With DFT-PBEsol, we obtain for a neutral O vacancy (site 1 of 2) in BaSr2Ti3O9 (P-3m1) (30-atom cell) (remark: doubtful: the moment doesn't fit the electron count, so bands are partly filled on this k-mesh) a net spin magnetic moment per cell of 0.779 μB and a maximum local spin moment of 0.118 μB.
Calculations on a neutral Zn vacancy (site 1 of 7) in Au3Zn13 (Amm2) (32-atom cell, Zn-rich) with r²SCAN+SOC (remark: doubtful: it includes the strain energy of another functional's geometry) yield an energy of formation of 0.15 eV.
Calculations on Cd substituting for Zn (site 2 of 2) in Zr4NiZn3 (P4/mmm) (1 in 12) with DFT-PBEsol yield a mean density of states in a window of roughly ±0.4 eV centred on E_F of 0.806 states/eV per atom.
With TM, we obtain for Al8Ag (I4/mmm) a theoretical band gap of 0.00 eV.
With r²SCAN-L, we obtain for In on the Ru site in Al2CuIrRu2 (P4/mmm) (substituted fraction x = 1/8) (remark: doubtful: it includes the strain energy of another functional's geometry) a substitution energy of 0.07 eV.
Calculations on a (11-20)-oriented surface of ZnBaGe (P6_3/mmc) (d_slab = 4.4 Å) with hybrid DFT (HSE06) yield a theoretical direct gap E_g,dir of 0.864 eV.
Calculations on a (10-10)-oriented surface of SnPb5S4Se2 (P-3m1) (d_slab = 7.3 Å) with MS2 yield an ionization potential (IP) of 5.06 eV.
Calculations on vanadium on the Al site (next to 1 N) in Al6C3N2 (R-3m) (substituted fraction x = 1/24) with DFT (r2SCAN) (remark: doubtful: the moment doesn't fit the electron count, so bands are partly filled on this k-mesh) yield a theoretical HOMO-LUMO gap of 0.000 eV.